DFT results

crystal & space group & method & remark & magnetic moment [μ_B/atom] \\
\hline
B2AsP & I-42d & HSE06+D3 & - & 0.00 \\
NaTiS4 & C2/c & r2SCAN & - & 0.00 \\
Rb2Ni9In11 & R-3m & r2SCAN+rVV10 & - & 0.00 \\
V5S9 & C2/m & r2SCAN & - & 0.50 \\
Rb3Al3TiO8 & Pnma & r2SCAN+rVV10 & - & 0.00 \\
zinc sulfate & I-4 & HSE06 & - & 0.00 \\
indium monosulfide & Cm & PBEsol & - & 0.00 \\
NaNb8In & P4/nmm & r2SCAN+rVV10 & - & 0.00 \\
Mg3Ni20Si6 & Fm-3m & r2SCAN & - & 0.00 \\
MgZn2O3 & P21/c & r2SCAN & - & 0.00 \\
NaMg2InTe4 & I-42m & r2SCAN+rVV10 & - & 0.00 \\
NaNi34Zn23GaGe5 & Cmmm & r2SCAN & - & 0.00 \\
CsSc13Hf6S32 & P2/m & r2SCAN+rVV10 & - & 0.00 \\
ZnSi2N2 & Pbca & r2SCANh & - & 0.00 \\
HgZnIn2Ga2Sn2As2P6 & P1 & r2SCAN+rVV10 & - & 0.00 \\
Ag10Si4O13 & P-1 & r2SCAN & - & 0.00 \\
BiSbF8 & P-1 & HSE06 & - & 0.00 \\
Ni3Pd4 & C2/m & r2SCAN & - & 0.56 \\
Zr3Ru3SiP2 & P-62m & r2SCAN & - & 0.00 \\
ScSb5O14 & P-1 & r2SCAN & - & 0.00 \\
CsCa2Cl5 & P-1 & r2SCAN+rVV10 & - & 0.00 \\
LuW15O48 & P1 & r2SCAN+U & the magnetic order is undecided & 0.03 \\
HgZn2Te3 & Imm2 & r2SCAN+rVV10 & - & 0.00 \\
Sc2NbSi2 & P4/mbm & r2SCAN & - & 0.00 \\
KB4C2N3 & Cmcm & r2SCAN & - & 0.00 \\
MgZr12Al3 & P-6m2 & r2SCAN & - & 0.00 \\
Mg2ZnBeTe4 & I-42m & r2SCAN & - & 0.00 \\
Nb5Sn4 & I4/m & LDA & - & 0.00 \\
SrNb2Se4 & Pbcn & r2SCAN+rVV10 & - & 0.00 \\
MgHf & P-6m2 & r2SCAN+rVV10 & - & 0.00 \\
Nb4InBi & I4mm & r2SCAN+rVV10 & - & 0.00 \\
Ag5Hf2F13 & C2/m & r2SCAN+rVV10 & - & 0.00 \\